Task: estimate the HSE06-D3//r2SCAN+rVV10 result for HNMe2 adsorbed on GaAs(110), with one OH on each top Ga and one H on each top As (non-dissociative adsorption, θ = 0.74 nm⁻²) (remark: not checked against measurements; the surface is metastable, as it has a lower form; at best metastable, as a reacted form is lower in r2SCAN+rVV10; a bond of the surface opens).
Answer: E_ads (negative for stable adsorption) -0.88 eV

Task: estimate the rev-vdW-DF2 result for the band of the bend of OH bonded to two Zn (one mode per cell) at the reacting site after the step O-H* + O-MoO2Cl* → (O)2MoO2* + HCl (earlier: MoO2Cl2 binds at O-H and loses Cl as HCl) on amorphous InGaZnO4 with 6.9 OH per nm² (1.2 nm² cell) (remark: such values missed their lab check in r2SCAN+rVV10; one small patch, and a learned potential made the glass; the product may have lower forms).
Answer: harmonic frequency 764 cm-1

Q: What does transition-state theory on ωB97M-V//r2SCAN+rVV10 give for the reaction SiH4(g) + H* → SiH3* + H2(g) (exchange with a surface group; the molecule's Si atom gives one of its own H atoms to the leaving group, and takes the surface's) at a surface Si atom on H-passivated 4H-SiC(0001) (0.98 nm² simulation cell) (remark: not checked against measurements)?
A: The base-10 logarithm of the per-site rate (s⁻¹, per free site) of barrier crossing from the gas at 1 Torr and 1100 °C is -2.1, the base-10 logarithm of the per-site rate (s⁻¹, per free site) of barrier crossing from the gas at 1 Torr and 1350 °C is -0.6 and the base-10 logarithm of the per-site rate (s⁻¹, per free site) of barrier crossing from the gas at 1 Torr and 1600 °C is 0.4.

Q: What does r2SCAN meta-GGA give for an O atom (bonded to 4 Zn; 3.72 Å from the defect) at an O vacancy (charge +2; the missing O was bonded to 2 Ga and 1 Zn; nearest metals Zn at 2.6 Å, Ga at 2.9 Å, Ga at 3.0 Å, Zn at 3.1 Å and Zn at 3.2 Å) in amorphous oxide with a metal composition of In:Ga:Zn = 1:1:2 (remark: such values missed their lab check; a learned potential made the glass; includes a lasting rearrangement of the glass)?
A: The NQCC C_Q for ¹⁷O is -2.64 MHz and the η (EFG) is 0.31.

Task: estimate the G0W0@ωB97X-D3(BJ)//ωB97X-D3(BJ) result for gaseous InH(NEtMe) (name: (ethylmethylamido)hydridoindium) (remark: not checked against measurements).
Answer: IE of occupied level 1, numbered from the top with degenerate levels merged 7.6 eV, IE of occupied level 2, numbered from the top with degenerate levels merged 8.0 eV, IE of occupied level 3, numbered from the top with degenerate levels merged 10.2 eV, IE of occupied level 4, numbered from the top with degenerate levels merged 10.8 eV, IE of occupied level 5, numbered from the top with degenerate levels merged 12.4 eV and IE of occupied level 6, numbered from the top with degenerate levels merged 12.5 eV

Q: What does LC-ωPBE-D3(BJ)/SMD//B3LYP-D4 give for the aqueous-phase attack of the HF2⁻ ion that cleaves the Si–N bond of SiF3-NHSiH3 (a cluster representing silicon nitride) (with 6 extra explicit water molecules and 1 M etchant, via an associative route other than the lowest route identified) (remark: this method missed its lab check; the vibrations don't confirm a saddle; ωB97M-V's Si-N barriers are far below those from measured etch rates)?
A: The ΔG‡(25 °C, largest rise from reactants or any earlier minimum) is 34.7 kJ mol⁻¹.

Task: estimate the r2SCAN meta-GGA result for an O atom (bonded to 1 In and 2 Ga; 2.49 Å from the defect) at an O vacancy holding one H (charge -1; as H on metal; the missing O was bonded to 1 In and 3 Ga; nearest metals In at 1.5 Å, Ga at 1.7 Å, Ga at 2.1 Å, Ga at 2.7 Å and Ga at 3.0 Å) in a-InGaO (In:Ga = 1:1) (remark: such values missed their lab check; a learned potential made the glass; metals trap two of the electrons, and in HSE06 such forms are almost never as stable as charge +1; includes a lasting rearrangement of the glass).
Answer: NQCC C_Q for ¹⁷O 6.44 MHz and η (EFG) 0.55

Q: What does LAK on r2SCAN geometries give for an O atom (bonded to 2 In and 2 Ga; 3.92 Å from the defect) at an O vacancy with one H 3.4 Å away (charge -1; as H on metal; the missing O was bonded to 3 In and 1 Zn; the metals nearest to the vacant site are Ga at 1.6 Å, In at 1.7 Å, In at 2.4 Å, Zn at 3.0 Å and In at 3.6 Å) in amorphous oxide with a metal composition of In:Ga:Zn = 2:1:1 (remark: such values missed their lab check; a learned potential made the glass; metals trap two of the electrons, and in HSE06 such forms are almost never as stable as charge +1)?
A: The NQCC C_Q for ¹⁷O is -2.57 MHz.

Task: estimate the DD-PBE0 on HSE06 geometries result for an Os dopant on a Ti site in rutile titania (charge +1, spin 3/2, about D2h symmetry, nucleus: Ti with 6 O at 1.91 to 2.01 Å, 3.6 Å from the atom with the most spin, mean of 4 alike) (remark: not checked against measurements).
Answer: nuclear quadrupole coupling constant C_Q of ⁴⁷Ti -17.2 MHz

Task: estimate the LAK on r2SCAN geometries result for an O atom (bonded to 1 In and 2 Ga; 3.41 Å from the defect) at an O vacancy (charge 0; the missing O was bonded to 2 In and 1 Ga; nearest metals In at 1.6 Å, Ga at 1.8 Å, In at 2.7 Å, Ga at 3.0 Å and Ga at 3.3 Å) in amorphous In-Ga oxide (In:Ga = 1:2) (remark: such values missed their lab check; a learned potential made the glass).
Answer: NQCC C_Q for ¹⁷O 4.32 MHz

Q: What does harmonic transition-state theory on r2SCAN+rVV10//rev-vdW-DF2 give for the reaction Sc(Me-amd)Cp2* → Sc(Me-amd)(Cp)* + (Cp)* on Al/Sc-terminated Al3Sc(111) precovered with 3.4 C2H5 per nm² (2.03 nm² cell, Me-amd: N,N'-dimethylacetamidinate) (remark: the same calculation in rev-vdW-DF2 missed its lab check on clean surfaces' barriers; any barrier to entering the layer is left out; may be too fast, as any rise to the separated fragments isn't counted)?
A: The log10 of the reactive sticking probability at 300 °C, assuming no blocking by the layer is -10.8.

Task: estimate the r2SCAN ΔSCF on r2SCAN+rVV10 geometries result for an As atom (bonded to 3 H, and to Hf of the surface) of intact adsorbed AsH3 on fluorinated (-111) facet of m-HfO2 (θ_F = 18.3 nm⁻²) (surface coverage 0.76 nm⁻²) (remark: not checked against measurements; the surface is metastable, as it has a lower form; a bond of the surface opens).
Answer: As 3d5/2 core-level shift with respect to As bound to 3 H atoms in gaseous AsH3 0.24 eV, As 3d5/2 XPS shift due to initial-state effects, relative to As with 3 bonded H neighbors in AsH3 vapor 1.72 eV and final-state contribution to the As 3d5/2 core-level shift relative to As bonded to 3 H in gas-phase AsH3 -1.48 eV

Q: What does r2SCAN meta-GGA give for the 13 non-hydroxyl O atoms (those within 4 Å of the defect) at interstitial H (charge +1; as a hydroxyl; nearest metals Ga at 2.4 Å, Ga at 2.4 Å, Ga at 2.5 Å, Ga at 2.5 Å and Ga at 2.6 Å) in amorphous Ga2O3 (remark: not checked against measurements; a learned potential made the glass; without the cell's charged background, about 0.2 eV higher per unit of positive charge)?
A: The initial-state ⟨E_B(defect) − E_B(no defect)⟩ for the O 1s level of the same atoms is 0.26 eV.

Q: What does r2SCAN meta-GGA give for a Zn atom (bonded to 4 O; 2.60 Å from the defect) at an O vacancy with one H 2.9 Å away (charge -1; as H on metal; the missing O was bonded to 1 Ga and 3 Zn; the metals nearest to the vacant site are Zn at 1.7 Å, Ga at 1.7 Å, Zn at 1.7 Å, Zn at 2.6 Å and Zn at 2.9 Å) in amorphous oxide with a metal composition of In:Ga:Zn = 1:3:6 (remark: such values missed their lab check; a learned potential made the glass; metals trap two of the electrons, and in HSE06 such forms are almost never as stable as charge +1)?
A: The C_Q (e²qQ/h) of ⁶⁷Zn is 26.9 MHz and the η (EFG) is 0.78.

Q: What does r2SCAN meta-GGA give for copper diffusing along a symmetric Σ3 (111)[1-10] tilt boundary in FCC rhodium (remark: this method missed its lab check)?
A: The energy of Cu in the substitutional position above its ground-state configuration there is 0.00 eV and the excess energy of the Cu_Rh–V_Rh defect complex over the most favorable Cu state there is 1.60 eV.

Task: estimate the ωB97M-V/SMD//B3LYP-D4 result for the first intermediate in the aqueous cleavage of the Si-Si bond of SiF3-Si(SiH3)2GeH3 (a cluster model of SiGe) by HF2⁻ (3 further explicit waters, etchant at 1 mol/L, associative path; at this point: adduct).
Answer: Wiberg bond index of the Si–Si bond to the leaving group 0.86, q_IAO(central Si) 1.73 e and IAO charge q(Si) of the leaving atom -0.24 e

Q: What does RPBE on rescaled r2SCAN geometries give for F trapped at a vacancy of Hf in HfB2 (P6/mmm) (F next to 6 B and 2 Hf, including the vacancy's formation, F taken from HF with release of H2, removed Hf referred to the pure element) (remark: not checked against measurements)?
A: The dissolution energy neglecting zero-point vibrations is 7.53 eV and the impurity solution energy after r2SCAN zero-point correction is 7.48 eV.

Task: estimate the r2SCAN meta-GGA result for an O atom (bonded to 1 In, 1 Ga and 2 Zn; 2.78 Å from the defect) at an O vacancy (charge +2; the missing O was bonded to 2 Ga and 1 Zn; nearest metals Ga at 1.9 Å, Zn at 2.1 Å, Ga at 2.6 Å, Ga at 3.2 Å and Zn at 3.3 Å) in amorphous oxide with a metal composition of In:Ga:Zn = 1:3:2 (remark: not checked against measurements; a learned potential made the glass; without the cell's charged background, about 0.2 eV higher per unit of positive charge; with the core hole its sign may differ).
Answer: initial-state O 1s core-level shift (CLS) from the mean O binding energy in the defect-free film 0.23 eV and O 1s binding energy shift without final-state effects, relative to the same atom in the absence of the defect -0.07 eV

Q: What does rev-vdW-DF2 give for RuO4 adsorbed on the Ru(10-15) surface precovered with 8.9 × 10^14 NH/cm² (periodic surface cell of 1.35 square nanometres) (remark: the layer rearranges into a higher form than its reference, and a lower one may exist)?
A: The shortest ruthenium-ruthenium bond from adsorbate to surface is 2.55 angstrom, the nearest-neighbour O_ads–Ru_surf distance is 1.96 angstrom and the largest Ru-O bond length inside the adsorbate is 2.06 angstrom.

Task: estimate the r2SCAN + T-matrix result for interstitial Cl in BN (F-43m) (charge +1) (remark: not checked against measurements; the defect's scattering is probably a little low; a charged defect's resonance can depend on the cell's size; rough, as a distortion around the defect is nearly unstable).
Answer: lowest-lying phonon scattering resonance frequency, phase-shift derived, sharp or broad 2.7 THz

Q: What does r2SCAN on HSE06 geometries give for a N dopant on an O site adjacent to a Mo dopant on an In site in bixbyite indium sesquioxide (Ia-3) (charge +1, spin 1/2, on the In site with 6 O at a mean 2.19 Å, about C1 symmetry, nucleus: O with 1 Mo at 2.00 Å and 3 In at 2.27 Å, 2.0 Å from the atom with the most spin) (remark: in a test radical the isotropic part was over 25% off the all-electron value)?
A: The ¹⁷O Fermi contact term is -7.92 MHz and the ¹⁷O dipolar hyperfine coupling T (A∥ = a_iso + 2T) is -5.85 MHz.

Task: estimate the r2SCAN meta-GGA result for Cd-doped wurtzite ZnS with Cd on 16.7% of cation sites (fully relaxed Zn40Cd8S48 supercell, one special quasi-random structure) (remark: not checked against measurements).
Answer: k_t^2 0.5 %

Task: estimate the r2SCAN+rVV10 result for the reaction Zr(NEtMe)4 → Zr(NEtMe)3* + NEtMe* (dissociative adsorption) on bare α-Al2O3(0001) (computational cell spanning 1.37 nm^2).
Answer: Δμ⊥ of the cell (outward), products adsorbed relative to the surface before the step 0.39 e Å

Task: estimate the r2SCAN + Kubo-Greenwood on PBEsol geometries result for the amorphous phase of Ru36W24C40 (quenched from the liquid, stationary atoms) (remark: this method missed its lab check on glasses; some light atoms bonded to each other; not fully relaxed; a learned potential made the glass).
Answer: ρ(T → 0) 188 μΩ-cm

Task: estimate the LC-ωPBE-D3(BJ)/SMD//B3LYP-D4 result for Mo–N bond cleavage in MoO2(OH)-NHMoO2OH (a cluster model of an oxidized molybdenum nitride surface) by H3PO4 in aqueous solution (3 additional explicit waters, etchant concentration 1 mol/L, via initial coordination of the entering group to the metal) (remark: this method missed its lab check; no saddle was found, so a constrained structure stands in for it; includes the metal's uptake of water; the metal may hold too few waters; forms with a further bridge, which can be much lower, were left out).
Answer: Gibbs free energy of TS3 (Mo-N bond cleavage) relative to the separated reactants at 25 °C -28.6 kJ mol⁻¹

Task: estimate the LAK on r2SCAN geometries result for an O atom (bonded to 2 In and 1 Ga; to 1 In, 1 Ga and 1 Zn without the defect; 2.75 Å from the defect) at an O vacancy (charge +2; the missing O was bonded to 1 In and 2 Zn; nearest metals Zn at 2.0 Å, In at 2.0 Å, Zn at 2.1 Å, Ga at 3.5 Å and In at 3.7 Å) in amorphous In-Ga-Zn oxide (In:Ga:Zn = 1:2:1) (remark: such values missed their lab check; a learned potential made the glass; includes a lasting rearrangement of the glass).
Answer: NQCC C_Q for ¹⁷O 4.25 MHz

Q: What does r2SCAN meta-GGA give for an In atom (bonded to 6 O; to 5 O without the defect; 2.68 Å from the defect) at interstitial H (charge -1; as a hydroxyl; nearest metals In at 2.7 Å, In at 2.8 Å, In at 2.8 Å, In at 3.0 Å and In at 3.0 Å) in amorphous In-Ga-Zn oxide (In:Ga:Zn = 10:1:1) (remark: not checked against measurements; a learned potential made the glass; metals trap two of the electrons, and in HSE06 such forms are almost never as stable as charge +1; includes a lasting rearrangement of the glass; without the cell's charged background, about 0.2 eV higher per unit of positive charge; with the core hole its sign may differ)?
A: The initial-state In 1s core-level shift (CLS) from the mean In binding energy in the defect-free film is -0.32 eV and the In 1s binding energy shift without final-state effects, relative to the same atom in the absence of the defect is -0.30 eV.

Task: estimate the HSE06 hybrid DFT result for an Ag dopant on a Mg site in magnesia (charge 0, spin 1/2, about D4h symmetry, nucleus: O with 5 Mg at 1.99 to 2.12 Å and 1 Ag at 2.26 Å, 2.26 Å from the atom with the most spin, mean of 4 alike).
Answer: principal component of A(¹⁷O) with the smallest absolute value -4.75 MHz, principal component of A(¹⁷O) with the second-largest magnitude -4.79 MHz, ¹⁷O A-tensor eigenvalue of largest magnitude -28.3 MHz and core contribution to the ¹⁷O Fermi contact term 6.08 MHz

Q: What does optB88-vdW//rev-vdW-DF2 give for the reaction AlBrI2* → AlI2* + Br* on Al-terminated D023-ZrAl3(110) (remark: the same calculation in rev-vdW-DF2 missed its lab check)?
A: The forward activation barrier from the adsorbed reactant is 0.02 eV and the apparent activation energy relative to the gas-phase reactant is -2.50 eV.

Task: estimate the DFT (PBEsol) result for the band of the antisymmetric C-H stretch of CH3 bonded to Si (10 modes per cell) at the reacting site after the step O-H* + SiMe3(NMe2) → O-SiMe3* + HNMe2 on (101) surface of low cristobalite (SiO2) carrying 2.4 Me3SiO and 2.4 OH groups per nm² (slab model with a cell area of 1.6 nm²) (remark: not checked against measurements; one of several forms of this termination; the product may have lower forms; rough, from few k-points).
Answer: infrared intensity per cell, sum of the two in-plane polarizations 28 km/mol

Task: estimate the r2SCAN+rVV10//rev-vdW-DF2 result for CH3OH* → CH3O* + H* on ethylbenzene-precovered Mo(321) (1.2 molecules/nm²) (1.67 nm² cell, PhEt: ethylbenzene) (remark: the same calculation in rev-vdW-DF2 missed its lab check on clean surfaces' barriers).
Answer: forward activation barrier from the adsorbed reactant 0.28 eV and reverse activation energy relative to the separately adsorbed products 2.32 eV

Task: estimate the RPBE//r2SCAN+rVV10 result for the etch step (*Ge)(*GeH)Ge(OH)2 + H2O(g) → (*Ge)Ge(OH)3 + *GeH2 (H2O breaking the Ge-Ge chain bond; once the site has reacted with 1 H2O) on H-terminated Ge(110) (one H per surface Ge atom) (lateral cell size: 1.36 nm²) (remark: r2SCAN+rVV10 missed its lab check on barriers).
Answer: E(TS) − E(adsorbed reactants) 1.95 eV, E_TS (relative to separated reactants) 1.78 eV and ΔE‡_rev 0.67 eV